First-principles data

[rev-vdW-DF2//r²SCAN+rVV10] clean GaSb(110), reaction H2S(g) → SH* + H* (dissociative adsorption; SH goes to the Ga atom and H to the Sb atom) at two bonded surface atoms (bare Ga and bare Sb), 1.58 nm² cell (remark: not checked against measurements): adsorption energy before reaction (negative if bound) = -0.66 eV, reaction energy (from the separated reactants to the product) = -0.61 eV